Computed values

According to r2SCAN+rVV10, a neutral Ti vacancy (V_Ti) in full-Heusler AlMn2Ti (32 atoms per supercell, pure elements as reference) (remark: doubtful) has a defect formation enthalpy ΔH_f of 2.40 eV. At the r2SCAN meta-GGA level, a neutral Ti-on-Sn antisite in Ti4SnC2Se (space group P-6m2) (32-atom cell, from the pure elements) shows a defect formation enthalpy ΔH_f of 1.35 eV. At the r2SCAN meta-GGA level, a neutral Ga vacancy (V_Ga) (site 3 of 3) in Ga5InP6 (space group P2) (24 atoms per supercell, pure elements as reference) shows a defect formation enthalpy ΔH_f of 4.57 eV. According to rVV10, a neutral Te vacancy (Vac_Te) (site 3 of 4) in Mo3Se4Te4V (space group P3m1) (36 atoms per supercell, pure elements as reference) has a defect formation enthalpy ΔH_f of 2.33 eV. At the DFT (PBEsol) level, a neutral Al-on-C antisite (next to 6 Ti) in HfTi4Al2C3 (space group R-3m) (40-atom cell, from the pure elements) shows a defect formation enthalpy ΔH_f of 5.56 eV. According to r2SCAN meta-GGA, neutral Au on the S site (Au_S) (3-fold site) in AuBaS3Sc (space group Cmcm) (36 atoms per supercell, pure elements as reference) has a defect formation enthalpy ΔH_f of 3.07 eV. According to r2SCAN+rVV10, neutral W on the S site (W_S) (site 1 of 5) in Mo2S5TeW (space group P3m1) (63 atoms per supercell, pure elements as reference) has a defect formation enthalpy ΔH_f of 6.23 eV. According to SevenNet-0 (machine-learned potential), neutral O at an interstitial site (O_i) in AuGa4La2Rh3 (space group P-4m2) (30 atoms per supercell, pure elements as reference) has a defect formation enthalpy ΔH_f of -1.80 eV.